Computed values

r²SCAN shifted to the HSE06 gap run on monoclinic O3 Rb2 Te1 (C2/m, #12) finished: direct-transition absorption onset at α = 1 × 10⁴ cm⁻¹ = 4.93 eV, theoretical optical absorption onset relative to Eg = 0.15 eV, direct-transition absorption onset at α = 10 × 10⁴ cm⁻¹ = 4.99 eV, α_dir(589 nm) = 0.00 per μm, maximum theoretical PV efficiency for a 0.5-micrometer-thick absorber (direct absorption only) = 0.0 %
r²SCAN+rVV10 run on monoclinic Ba5 I5 Tl1 (C2/m, #12) finished: nearest-neighbour bond length d(Tl–Ba) = 3.33 Å, nearest-neighbour bond length d(Ba–I) = 3.51 Å
r²SCAN+rVV10 run on triclinic C10H18Cl2CoN6 (P-1, #2) finished: avg. Bader vol. (Co) = 12.4 Å³, avg. Bader vol. (C) = 9.3 Å³, avg. Bader vol. (N) = 13.3 Å³, avg. Bader vol. (H) = 5.6 Å³, avg. Bader vol. (Cl) = 32.5 Å³
hybrid DFT (HSE06) run on tetragonal Ba1 Pt1 Si1 Sn2 (I4mm, #107) finished: theoretical band-gap energy = 0.00 eV
DFT (r2SCAN) run on monoclinic F8 Hg2 Rb1 Tl1 (P2/m, #10) finished: E_f = -1.96 eV atom⁻¹
DFT (r2SCAN) run on triclinic As1 F3 I1 Rb1 (P-1, #2) finished: number of electrons in occupied 4p states per Rb atom = 6.0, barycentre of the filled part of the Rb 4p band referenced to the valence band edge Ev = -9.76 eV, number of electrons in occupied 4s states per As atom = 1.6, barycentre of the filled part of the As 4s band referenced to the valence band edge Ev = -8.34 eV, number of electrons in occupied 4p states per As atom = 1.5, barycentre of the filled part of the As 4p band referenced to the valence band edge Ev = -5.38 eV
r²SCAN shifted to the HSE06 gap run on tetragonal Li1 N2 P1 (I-42d, #122) finished: ordinary-ray index of refraction at a wavelength of 589 nm = 1.99, refractive index for 589 nm light polarised parallel to the c-axis = 2.01
DFT (r2SCAN) run on orthorhombic Ag1 Cu1 Se4 Sn1 (Imma, #74) finished: silver 4d density of states at the Fermi energy per eV per silver atom = 0.18, copper 3d density of states at the Fermi energy per eV per copper atom = 0.55, tin 5s density of states at the Fermi energy per eV per tin atom = 0.019, tin 5p density of states at the Fermi energy per eV per tin atom = 0.032, selenium 4p density of states at the Fermi energy per eV per selenium atom = 0.58